First-principles data

CsMn3CuAs3 (space group #25) | r2SCAN meta-GGA (remark: the magnetic order is undecided) | magnetic moment per atom 0.5 μB per atom
Sn2SbS2I3 (space group #36) | r2SCAN+rVV10 | magnetic moment per atom 0.0 μB per atom
ScZrRu2Ge2 (space group P-62m) | GGA-PBE | magnetic moment per atom 0.0 μB per atom
LaTcO3 (space group #62) | r2SCAN meta-GGA | magnetic moment per atom 0.0 μB per atom
CaCoFe2O6 (space group C2) | r2SCAN meta-GGA (remark: the magnetic order is undecided) | magnetic moment per atom 0.0 μB per atom
RbCdGeAs2 (space group #2) | r2SCAN meta-GGA | magnetic moment per atom 0.0 μB per atom
Cs2CdI4 (space group P21/m) | GGA-PBE | magnetic moment per atom 0.0 μB per atom
TiVNi6 (space group #194) | r2SCAN meta-GGA | magnetic moment per atom 0.1 μB per atom
IrSi3As3 (space group R3c) | r2SCAN meta-GGA | magnetic moment per atom 0.0 μB per atom
CaFe2Ge2 (space group #12) | GGA-PBE | magnetic moment per atom 0.0 μB per atom
iron sesquioxide (Fe2O3) (space group #58) | r2SCAN+U | magnetic moment per atom 0.0 μB per atom [expt.: Fe2O3 (γ, spinel with vacant octahedral sites, Fd-3m): saturation moment per atom 0.495 μB (per Fe8/3O4 formula unit)]
BaCaFe4O8 (space group #162) | r2SCAN meta-GGA | magnetic moment per atom 0.0 μB per atom